Crystal	System	Theory	Remark	Bader charge of the reacting Hf atom at the transition state [e]	Bader charge of the reacting O atom at the transition state [e]	Bader charge of the reacting Si atom at the transition state [e]	Bader charge of the reacting H atom at the transition state [e]
clean monoclinic HfO2(-111)	reaction SiH4 → SiH3* + H* (dissociative adsorption), 1.31 nm² cell	r2SCAN+rVV10	charges from the smooth valence density	2.57	-1.50	2.76	-0.53